Calculated properties

compound & symmetry & case & theory & result \\
\hline
rhombohedral CdSnPSb & R3m & - & DFT-PBEsol & near-Fermi-level density of states (DOS, window half-width ≈ 0.2 eV) 0.375 states/eV per atom \\
rhombohedral Zr$_{2}$CN & R-3m & +1% (0001) biaxial strain, out-of-plane dimension fixed & DFT-PBEsol & near-Fermi-level density of states (DOS, window half-width ≈ 0.2 eV) 0.257 states/eV per atom; average Fermi velocity 8.056 10⁵ m/s; E$_{strained}$ − E$_{unstrained}$ 4.443 meV atom⁻¹; average in-plane stress (σ$_{xx}$ + σ$_{yy}$)/2 (tensile > 0) 5.856 GPa \\
trigonal HfSSe & P3m1 & biaxial ε$_{∥}$ = -3.6%, (0001) plane & rev-vdW-DF2 & E$_{strained}$ − E$_{unstrained}$ 31.93 meV atom⁻¹; average in-plane stress (σ$_{xx}$ + σ$_{yy}$)/2 (tensile > 0) -6.407 GPa \\
rhombohedral LiBiTi$_{2}$O$_{6}$ & R3 & +2% (0001) biaxial strain, out-of-plane dimension fixed & DFT-HSE06 & calculated band-gap energy 4.15 eV \\
monoclinic Cs$_{4}$MnCo$_{3}$F$_{12}$ & C2/m & - & PBE+U & lattice constant a 10.88 Å; lattice parameter b 6.268 Å; c 10.78 Å; angle between the a and c axes of the conventional cell 109.8 ° \\
spinel cadmium thiochromite & - & +2.25% (001) biaxial strain, out-of-plane dimension fixed & PET-OMat-S (machine-learned potential) & E$_{strained}$ − E$_{unstrained}$ 9.940 meV atom⁻¹; average in-plane stress (σ$_{xx}$ + σ$_{yy}$)/2 (tensile > 0) 3.518 GPa \\
monoclinic InAlGaP$_{3}$ & Cm & - & DFT-PBE & electron effective mass 0.20 m_0 \\
cryolite-type Na$_{3}$ScCl$_{6}$ & - & -2.4% (001) biaxial strain, out-of-plane dimension fixed & DFT-PBE & static dielectric constant 10.8 \\